DFT results

[PBEsol+SOC] Bi3Se4 (R-3m): resistivity ρ at 300 K = 89.0 uOhm cm
[PBEsol+SOC] In3AuSr (I4mm): resistivity ρ at 300 K = 17.0 uOhm cm
[r²SCAN] Ru2DySi2 (I4/mmm): resistivity ρ at 300 K = 15.0 uOhm cm
[r²SCAN] ZnNiSc (Cmcm): resistivity ρ at 300 K = 17.0 uOhm cm